{"compound": "zinc-blende GaSb", "space_group": "F-43m", "system": "Zr on Ga's site", "method": "r2SCAN+rVV10", "remark": "this charge state isn't settled", "closest zirconium–gallium distance, charge state -1 [Å]": 2.81, "magnitude of the Zr displacement from its lattice site for defect charge -1 [Å]": 2.45}
{"compound": "single Rh adatom on a pseudomorphic Cu bilayer on Rh(111)", "method": "DFT (PBEsol)", "remark": "the added element's arrangement is assumed", "shortest distance to an Cu atom at the transition state of the lowest-barrier hop [Å]": 2.36, "vertical distance above the clean surface's outermost atom at the saddle of the minimum-barrier hop [Å]": 1.62, "Bader charge at the saddle point for the most favorable hop [e]": -0.23, "adatom spin moment magnitude (Hirshfeld) at the lowest-barrier hopping saddle point [μB]": 0.00}